| compound | system | method | remark | result |
|---|---|---|---|---|
| oxygen interstitial near the heterointerface of an amorphous HfO2 film on amorphous SiO2 | 2.2 Å into the amorphous SiO2 from interface 2, bonded to 1 O + 1 Si at charge 0, bonded to 1 Hf + 1 Si at charge -2 | TASK | one site in one model; a metastable level in HSE06; includes a wider rearrangement of the stack; the defect moves or rebonds away from this site; not converged with the cell's size; the same calculation in HSE06 missed its lab check | transition level above valence band of amorphous HfO2 (0/-1) 0.77 eV; transition level above valence band of amorphous HfO2 (-1/-2) 0.93 eV |
| hydrogen interstitial near the heterointerface of an amorphous HfO2 film on amorphous Al2O3 | amorphous Al2O3 layer, 0.8 Å away from interface 2, bonded to 1 oxygen when the charge is +1 and to 2 hafnium when it is -1 | HSE | one site in one model; a metastable level; the H stays a proton, with its electrons on the stack's own atoms; not converged with the cell's size; a charge may be bound only by the small cell; this method missed its lab check | transition level above valence band of amorphous HfO2 (0/-1) 1.78 eV; transition level below conduction band of amorphous HfO2 (0/-1) 3.77 eV; transition level above valence band of amorphous Al2O3 (0/-1) 1.57 eV; transition level below conduction band of amorphous Al2O3 (0/-1) 3.87 eV |
| H interstitial close to the Si(001)/HfO2 interface | 0.6 Å into the Si from interface 1, the upper (001) face of Si against HfO2, bonded to 1 O at charge +1, bonded to 1 Hf + 1 Si at charge -1 | HSE | one site in one model; one charge is only metastable; its depth differs with its charge; this method missed its lab check | transition level above valence band of amorphous HfO2 (+1/-1) 3.52 eV; transition level below conduction band of amorphous HfO2 (+1/-1) 2.04 eV |
| interstitial H near the interface of amorphous HfO2 on amorphous InGa3Zn2O8 | 0.9 Å into the amorphous InGa3Zn2O8 from interface 1, bonded to 1 O at charge +1, bonded to 1 O at charge -1 | HSE | one site in one model; one charge is only metastable; includes a wider rearrangement of the stack; the H stays a proton, with its electrons on the stack's own atoms; this method missed its lab check | transition level above valence band of amorphous HfO2 (+1/-1) 3.43 eV; transition level below conduction band of amorphous HfO2 (+1/-1) 2.13 eV |